First-principles data

Crystal; Symmetry; System; Method; Result
Sr2Ag2In; C2/c; (100) surface, 20.5 Å film; DFT (r2SCAN); density of electronic states g(E) within roughly 0.2 eV on either side of the Fermi level 0.554 states/eV per atom
Pt2ZnGa2; P4/mbm, tetragonal; -; HISS; density of electronic states g(E) within roughly 0.2 eV on either side of the Fermi level 0.145 states/eV per atom
Sc5Si2Sb; Fmmm, orthorhombic; substitutional titanium impurity at the scandium site (9-fold site), site fraction 1/20; HSE03; "density of electronic states g(E) within roughly 0.4 eV on either side of the Fermi level 0.686 states/eV per atom; spin polarization near EF 31.53 %; total magnetization of the cell 9.138 μB; largest on-site spin moment 1.230 μB"
RuPt2; I4/mmm; neutral H interstitial, 27-atom cell; HISS; density of electronic states g(E) within roughly 0.4 eV on either side of the Fermi level 0.787 states/eV per atom